Crystal	Symmetry	System	Method	Mean transverse strain [%]
rhombohedral Li2TaNbO6	R3	+2.4% uniaxial strain along [1-100]	PBEsol	-0.489